crystal	space group	system	theory	remark	result
Sr₇H₁₂Cl₂	P-6	-	DFT-r2SCAN	-	refractive index for light polarized perpendicular to the c axis 1.910; n (E ∥ c) 1.887
CuF₃	P6₃22	300 K	DFT-r2SCAN	-	upper cut-off frequency enclosing 50% of the integrated spectral thermal conductivity κ(ω) for 100 nm grains 111 cm-1; upper cut-off frequency enclosing 90% of the integrated spectral thermal conductivity κ(ω) for 100 nm grains 238 cm-1
tetragonal BaO2	I4/mmm	electrons	r²SCAN + SOC	-	Seebeck coefficient α for a doping density of 1e+18/cm³ at room temperature -441 μV/K; Seebeck coefficient α for a doping density of 1e+19/cm³ at room temperature -247 μV/K; Seebeck coefficient α for a doping density of 1e+20/cm³ at room temperature -88 μV/K
Sr₇Zr(BO₃)₆	R-3	electrons in the conduction band	r²SCAN + SOC	-	Seebeck coefficient α for a doping density of 1e+18/cm³ at 900 K -712 μV/K; Seebeck coefficient α for a doping density of 1e+19/cm³ at 900 K -514 μV/K; Seebeck coefficient α for a doping density of 1e+20/cm³ at 900 K -316 μV/K; Seebeck coefficient α for a doping density of 1e+21/cm³ at 900 K -122 μV/K
NaSi2N3	Cmc21	at 600 K	DFT-r2SCAN	-	phonon frequency at which cumulative κ_lat reaches 50% of the total 106 cm-1; phonon frequency at which cumulative κ_lat reaches 90% of the total 407 cm-1
V₃Zn₂N	P4₁32	-	r²SCAN + SOC	The undoped crystal's own electrons and holes change the coefficient by 10 μV/K or more up to 10²¹ per cm³ at 300 K, up to 10²¹ at 600 K and up to 10²¹ at 900 K, and the second set's often at heavier doping and lower temperature too. Those values, of which some even have their sign reversed, hang on the overlap, and on giving electrons and holes the same relaxation time. r2SCAN can close a real gap. HSE06 gives these bands no gap	intrinsic carrier concentration ni at room temperature 6.5e+20 per cm³; intrinsic carrier concentration ni at T = 600 K 9.9e+20 per cm³; intrinsic carrier concentration ni at T = 900 K 1.4e+21 per cm³
AgCdAlTe3	Cm	at 300 K	r²SCAN+rVV10	-	κL along a in a single 100 nm grain 0.82 W m⁻¹ K⁻¹; intragranular κ_lat along the b axis (grain size 100 nm) 1.5 W m⁻¹ K⁻¹; lattice contribution to the thermal conductivity along c within one grain of size 100 nm 0.82 W m⁻¹ K⁻¹
Ag2MgSnSe4	I-42m	-	r²SCAN + SOC	The undoped crystal's own electrons and holes change the coefficient by 10 μV/K or more up to 10¹⁸ per cm³ at 600 K and up to 10¹⁹ at 900 K, and the second set's often at heavier doping and lower temperature too. Those values, of which some even have their sign reversed, hang on the gap, and on giving electrons and holes the same relaxation time. r2SCAN usually makes a gap too narrow. HSE06 gives these bands a gap of 0.97 eV	σ/τ (undoped, 300 K) 0.00027 ×10¹⁸ per Ω m s; σ/τ (undoped, 600 K) 0.058 ×10¹⁸ per Ω m s; σ/τ (undoped, 900 K) 0.45 ×10¹⁸ per Ω m s
CaZn₂	Imma	-	DFT-r2SCAN	-	Drude plasma frequency in the a direction 5.1 eV; b-axis plasma energy 4.2 eV; ħω_p,c 4.7 eV
MgCdSi₂As₄	I-4	-	DFT-HSE06	-	electronic dielectric constant 9.48; refractive index 3.08; double refraction 0.006; R (below Eg) 0.260; electronic contribution to the polarizability 33.4 Å³ per formula unit
BiCuOS	P4/nmm	-	DFT-r2SCAN	-	electronic dielectric constant 10.9; ionic dielectric constant 91.2; refractive index 3.31; double refraction 0.209; R (below Eg) 0.287; electronic contribution to the polarizability 11.8 Å³ per formula unit
BaCuMgF7	P21/c	at 300 K	DFT-r2SCAN	-	phonon frequency at which cumulative κ_lat reaches 50% of the total 44 cm-1; phonon frequency at which cumulative κ_lat reaches 90% of the total 140 cm-1